Computed values

| Formula | Symmetry | Theory | Remark | Highest Γ-point phonon frequency [cm⁻¹] |
|---|---|---|---|---|
| AlSb3S2Se4 | Cm | HSE06 | without LO-TO splitting | 467 |
| trigonal SrInFeF6 | P3m1 | HSE06 | without LO-TO splitting | 521 |